DFT results

a free-standing (111) slab of polar orthorhombic (Pca21) HfO2 with 5 cation layers (polar axis c, with 6 H2O taken up on each face per 45 Å² cell) was studied in one-shot HSE06 on r2SCAN+rVV10 orbitals and geometries (remark: not checked against measurements; some molecules are loosely bound and turn easily; sensitive to the arrangement of H), where its IP − IP_bare (each from the bulk valence band edge and averaged over both faces) equals -0.96 eV.
an unsupported (001) nanosheet comprising 2 cationic layers of m-ZrO2 (P21/c) (with 2 H2O taken up on each face per 27 Å² cell) was studied in one-shot HSE06 on r2SCAN+rVV10 orbitals and geometries (remark: not checked against measurements; sensitive to the arrangement of H), where its IP − IP_bare (each from the bulk valence band edge and averaged over both faces) equals -0.84 eV.